Si_2Ge≡Ge• dangling bond with added F, near the SiO2/relaxed Si0.5Ge0.5(001) interface, at a depth of 0.9 Å in the Si0.5Ge0.5 from interface 1
functional: r²SCAN
remark: one site in one model; the site was built around H, so may be tight; a lower structure may be missing; not checked against measurements
EB for F relative to F_i 8.8 Å into Si0.5Ge0.5 (EF at Si0.5Ge0.5 VBM, EB > 0 bound): 1.90 eV
fluorine binding energy (> 0 if bound) relative to the interstitial 8.8 Å within Si0.5Ge0.5, EF at mid-gap of Si0.5Ge0.5: 1.90 eV
ΔEb (positive if bound) with respect to F_i 8.8 Å deep in the Si0.5Ge0.5, EF = E_CBM(Si0.5Ge0.5): 1.31 eV